Calculated properties

Compound	Space group	System	Method	Na nearest-neighbour distance at the dislocation core (q = 0) [Å]	Löwdin atomic charge of Na at the dislocation core (defect charge state 0) [e]	Lowest-energy site to core center distance (q = 0) [Å]	Voronoi excess volume, before segregation, of its most favourable core site at charge 0 [%]
GaN (gallium mononitride)	P6$_{3}$mc	Ga-site Na at an a+c mixed threading dislocation (TMD), Burgers vector 1/3⟨11-23⟩, line along [0001], glide plane (1-100), lowest core structure found, one defect per 10.4 Å of line	r2SCAN	2.22	0.84	3.7	8.5